According to DFT (LDA), C1 Fe2 Ga2 Y1 (P4/mmm, No. 123) ((001)-plane biaxial strain: +3%) has a density of states within about 0.2 eV of the Fermi level of 0.864 states/eV per atom, an energy relative to the unstrained cell of 28.60 meV/atom and a mean in-plane stress, positive in tension of 11.02 GPa.
According to DFT-r2SCAN, C2 Ge2 Mo3 Ti1 (P3m1, No. 156) (constrained to the Nb₃TiC₂Ge₂ lattice) has a resistivity from phonons at 300 K (in the basal plane) of 40.96 μΩ cm, a resistivity from phonons at 300 K (along c) of 75.73 μΩ cm, an electron-phonon coupling constant λ of 0.813 and an electrons' mean free path at 300 K of 3.152 nm.
According to DFT-r2SCAN, Cd2 Ga1 Na1 Se4 (I4̄2m, No. 121) has a static dielectric constant of 9.1.
According to DFT-HSE06, Ge1 Nb1 Pd1 (P6̄m2, No. 187) (constrained to the HfPdGe lattice) has a density of states within about 0.2 eV of the Fermi level of 0.558 states/eV per atom and a mean Fermi velocity of 3.463 10⁵ m/s.